CF₂O(ads) on Rh(111)
functional: rev-vdW-DF2
d(O_ads–Rh_surf), shortest: 2.17 angstrom
d(C_ads–Rh_surf), shortest: 2.04 angstrom
intramolecular O–C bond length of the adsorbed species: 1.36 angstrom
intramolecular C–F bond length of the adsorbed species: 1.38 angstrom